crystal, space group, case, theory, result
orthorhombic Ba2GeS3F2, Pnma, evaluated at temperature T = 600 K, DFT (r2SCAN), frequency below which phonons contribute 50% of κ_L in 100 nm grains 45 1/cm; frequency below which phonons contribute 90% of κ_L in 100 nm grains 142 1/cm
monoclinic SrBiO3, P21/c, -, DFT (r2SCAN), slope of E_g(T) at room temperature from lattice expansion alone -0.03 meV/K; band gap shift due to zero-point lattice expansion -6 meV; thermal expansion contribution to the band gap renormalization at room temperature (including zero-point expansion) -12 meV
monoclinic Sr2InTaO6, C2/m, -, DFT (r2SCAN), high-frequency relative permittivity 4.11; ε_ion 20.3; optical index n 2.03; optical birefringence 0.017; normal-incidence reflectivity from ε_∞ 0.115; clamped-ion polarisability 16.3 Å³ per formula unit
hexagonal Rb3Mo2Br9, P63/mmc, -, r²SCAN+U+rVV10, average vibrational frequency of the rubidium atoms 54 1/cm; average vibrational frequency of the molybdenum atoms 177 1/cm; average vibrational frequency of the bromine atoms 104 1/cm